Within RPBE on r2SCAN geometries, Ag migration by the vacancy mechanism in RuAl (Pm-3m) (on Al's site, paired with a vacancy of Al) (remark: the same calculation in r2SCAN missed its lab check; a structure wasn't relaxed in its final electronic state; a lower, disordered structure isn't counted; an upper bound; the vacancy wasn't relaxed in its final electronic state) is found to have an activation energy of diffusion at a fixed vacancy concentration of 2.65 eV.